{"formula": "orthorhombic SrMgZn₂F₈", "sg": "Cmmm", "case": "+2.4% (001) biaxial strain", "xc": "r²SCAN+D4", "V/N [Å³ per atom]": 13.3}
{"formula": "hexagonal YTlSSe", "sg": "P-6m2", "case": "-3.6% axial strain along [0001] at fixed cross-section", "xc": "LC-ωPBE", "calculated bandgap energy [eV]": 5.87}